DFT results

formula	symmetry	functional	result
CrN2Sc	C2/c, #15	r2SCAN+rVV10	density ρ 5.20 g/cc; decomposition energy ΔE_d (compound minus competing phases) 28 meV atom⁻¹; cohesive energy of the solid 5.97 eV per atom
AcTe2Tl	Fm-3m, #225	r2SCAN+rVV10	atomic volume 33.1 Å^3/atom